Within hybrid DFT (HSE06), Cs₃Li₂MgPSeS (P4/nmm) is found to have a calculated electronic band gap of 2.14 eV.